DFT results

* RbCo3O6 (010) in #12, d_slab = 16.8 Å: WC magnetic moment 0.28 μB/atom
* FeTa2S6 in #12: rVV10 magnetic moment 0.22 μB/atom
* Co5Ga4Al (110) in #123, d_slab = 4.0 Å: HSEsol magnetic moment 0.83 μB/atom
* SrMnSb2 (101) in #129, d_slab = 12.2 Å: HSEsol (remark: not the ground state) magnetic moment 1.09 μB/atom
* SrCo2Ga2 (100) in #129, d_slab = 10.4 Å: DFT-PBEsol magnetic moment 0.12 μB/atom
* FeRhPd in #129: DFT-r2SCAN magnetic moment 1.22 μB/atom
* NbRu2Fe in P4/mmm, (110) surface, 4.4 Å film: mBEEF magnetic moment 0.92 μB/atom
* MgMnAu2, (110) film, thickness ≈ 9 Å, Zn substituted for the outermost Mg: DFT-r2SCAN magnetic moment 1.14 μB/atom
* CrMnCoSi (110) in #216, d_slab = 7.9 Å: TASK magnetic moment 2.01 μB/atom
* CoCrAs2 in #31: rMS-RPBEl magnetic moment 0.82 μB/atom
* MnNi5 (010) in #65, d_slab = 10.5 Å: DFT-PBEsol magnetic moment 0.93 μB/atom
* CsMnVCl6 in P312: DFT-PBEsol magnetic moment 0.78 μB/atom